DFT results

## FePd9 (P-6m2, No. 187)
PET-OMat-S (machine-learned potential) results
modulus of rigidity (Hill average): 40.40 GPa
VRH Young's modulus: 111.7 GPa
C11: 217.5 GPa
C12: 140.6 GPa
C13: 111.0 GPa
C33: 256.5 GPa